compound; functional; remark; BDE(0 K) [eV]
the gas-phase dissociation Rh(CO)(PF3) → Rh(CO) + PF3; CCSD(T)//ωB97X-D3(BJ); "not checked against measurements; some of this molecule's thresholds have a large triples correction"; 1.57